Calculated properties

| Formula | Case | Method | Remark | Final-state relaxation term in BE(O 1s) − BE(substrate O 1s) [eV] |
|---|---|---|---|---|
| hydroxylated w-ZnO(0001) with a bridging OH coverage of 5.6 nm⁻² | surface O atom (bonded to 2 H and Zn; donating an H bond to F, donating an H bond to O; 0.6 Å above the adsorbate-free surface's top heavy atom) beside reacted ClF3 (split into ClF2 (on O and Zn) and F (on Zn)), adsorbate coverage of 0.92 per nm² | r²SCAN ΔSCF on r²SCAN+rVV10 geometries | its lab check passed, but had no case like this; the slab has an unscreened polarization field; other products may be lower | 1.92 |